Calculated properties

Calculations on a tetragonal Sc5PtNi4(110) slab (space group P4/mmm, tetragonal) (8.9 Å thick film) with r2SCAN+rVV10 (remark: doubtful) yield an electronic DOS in a window of about ±0.2 eV centered on the Fermi energy of 0.650 states/eV per atom.

With r²SCAN, we obtain for tetragonal Zr5S4 (space group I4/m, tetragonal) a formation energy per atom of -1.46 eV/atom.